In2SeI4 [I4/mmm] by PET-OMAD-S (machine-learned potential) (remark: without LO-TO splitting) -> highest Γ-point phonon frequency 153 cm-1
CaTiNiAs2 [I-4m2] by r²SCAN-L -> volume 19.1 Å3/atom
La4N3 [I4/mmm] by SevenNet-0 (machine-learned potential) -> volume 21.2 Å3/atom
Ca6GeO8 [Fm-3m] by vdW-DF3-opt2 -> volume 13.9 Å3/atom
SrLaAu2P2 [P-3m1], under uniaxial strain of -3.6% in the [11-20] direction by PET-OMAD-S (machine-learned potential) -> volume 22.0 Å3/atom
RuNiCuGa [F-43m] by optB88-vdW -> volume 12.8 Å3/atom
Sn4Ge3PbSi2 [R3m] by rev-vdW-DF2 -> D(E) averaged from about 0.4 eV below to about 0.4 eV above EF 0.144 states/eV per atom, Sn4Ge3Si3–Sn4Ge3Pb3 mixing energy (R3m endmembers as reference) 38.42 meV atom⁻¹
Ta3WNi2 [Fmm2] by DFT-PBEsol -> K0 252 GPa
cubic HfV2 [Fd-3m], lattice parameters set to TaV2 values by DFT-HSE06 -> lowest q = 0 optical phonon frequency ν_opt (minus sign if imaginary) -99.53 cm-1
Sr6ZrO8 [Fm-3m] by DFT-r2SCAN (remark: doubtful) -> reciprocal of the direction-averaged inverse hole effective mass 1.353 mₑ
Pd3InC [Pm-3m] by DFT-HSE06 -> formation energy from the elements -0.14 eV atom⁻¹
Cs3LaSc2S6 [Cm] by DFT-r2SCAN -> total (electronic + ionic) dielectric constant 14.2
Ta4Nb4NiPd3 [I4mm], at 3 GPa by DFT-r2SCAN -> volume 16.3 Å3/atom
AgCuBi [F-43m] by MACE-MPA-0 (machine-learned potential) -> volume 21.8 Å3/atom
LaAuZnP2 [P3m1] by SCAN+rVV10 -> D(E) averaged from about 0.2 eV below to about 0.2 eV above EF 0.061 states/eV per atom
MgGa2Se3Te [P1], under uniaxial strain of +1.5% in the [010] direction by DD-RSH-CAM -> computed energy band gap 2.91 eV